Formula & Space group & Case & Theory & Remark & Result & expt. \\
\hline
zircon-type yttrium orthovanadate & - & under biaxial strain of +2% in the (100) plane & DD-RSH-CAM & - & calculated smallest direct gap 6.047 eV & unstrained YVO4 (I41/amd): band gap = 3.7 eV (phosphor host, Eu activated) \\
cuprite dicopper oxide & - & +6.75% [110]/[001] shear strain & DFT-HSE06 & - & calculated smallest direct gap 1.885 eV; hole mass (harmonic mean over directions) 0.522 m_e; energy relative to the unstrained cell 2.467 meV/atom; shear stress 0.927 GPa & unstrained Cu2O (Pn-3m): hole mass = 0.58 m_e (cyclotron resonance); unstrained Cu2O (cuprite, Pn-3m): band gap = 2.2 eV \\
ZrTi₂Pd₅ & I4/mmm & - & optPBE-vdW & doubtful: it includes the strain energy of another functional's geometry & energy relative to the Imm2 order 12.45 meV/atom & - \\
AlB4NAs4 & R3m & at 5 GPa & WC & doubtful & density of states within about 0.2 eV of the Fermi level 0.127 states/eV per atom & - \\
Ga₄Al₂PSb₅ & P3m1 & uniaxial [11̄00] strain of +2.25%, laterally clamped & DFT-r2SCAN & - & mean distance to the nearest neighbour 2.595 Å; shortest distance from Sb to its first shell of neighbours 2.641 Å; longest distance from Sb to its first shell of neighbours 2.694 Å & - \\
ScNiAl₂ & Cmcm & uniaxially strained by +1.2% along [100] & DFT-r2SCAN & - & volume 16 Å³/atom & - \\
Pb4SnS5 & R-3m & +4.5% shear strain between [11-20] and [1-100] & DFT-r2SCAN & - & mean distance to the nearest neighbour 2.925 Å; shortest distance from Pb to its first shell of neighbours 2.943 Å; longest distance from Pb to its first shell of neighbours 3.025 Å & - \\
BaMgAgGa₂ & F222 & - & DFT-PBEsol & - & energy of formation -0.3 eV/atom & - \\